When AuSb2 (Pa-3) is calculated with r2SCAN+rVV10, the transport spin polarisation P_t (negative for minority spin) is 0.00 %, the rms electron velocity at the Fermi level is 7.97 10⁵ m/s, the minimum plasma frequency over all directions is 4.96 eV, the resistivity × mean free path (ρλ) is 16.7 10⁻¹⁶ Ω m², the ρλ figure of merit along the optimum axis is 16.7 10⁻¹⁶ Ω m² and the ρ_0λ along the worst transport axis is 16.7 10⁻¹⁶ Ω m². We ran r2SCAN, for the best-conducting or the mean polarisation on F2Mo3O7 (Cmcm) and found that its lowest plasmon excitation energy (polarization-averaged or polarized along the best-conducting direction) is 1.90 eV. We ran r2SCAN on BBeHf (P-6m2) and found that its net magnetization is 0.00 μB per atom. We ran r2SCAN+rVV10 on AlAsSi8 (R3m) and found that its rigidity modulus is 61 GPa and its tensile modulus is 151 GPa. We ran r2SCAN on AuLaPd4(211) (F-43m) and found that its surface energy γ is 1.37 J/m^2. We ran r2SCAN on CoReSm (Cmcm) and found that its volume per atom is 17.8 Å³/atom. When Au3NbTe4 (Fmm2) is calculated with Boltzmann equation in r2SCAN+rVV10, the fraction of the phonon thermal conductivity carried by interband tunneling at room temperature (r2SCAN BTE) is 9.12 %, the κ_L anisotropy (max/min) at room temperature from the r²SCAN phonon BTE is 2.06, the worst-direction phonon thermal conductivity k_ph at room temperature (Boltzmann transport, r2SCAN) is 0.36 W/(m K), the mean relative spectral width of the phonon modes at room temperature from Boltzmann transport theory at the r²SCAN level is 4.92 % and the average lattice thermal conductivity at room temperature from the Boltzmann transport equation with r2SCAN is 0.59 W/(m K). When MgAl3GeN5 (P21) is calculated with r2SCAN, the volume per atom is 10.9 Å³/atom.